Simulation summary

formula & system & method & remark & A_iso(57Fe) of the atom with the highest spin population, q = +1 [MHz] \\
\hline
Fe_Ga-H complex near the a-HfO2/a-InGaZnO4 interface & 2.9 Å into the a-InGaZnO4 from interface 1 & HSE & one site in one model; this method missed its lab check & -22.1 \\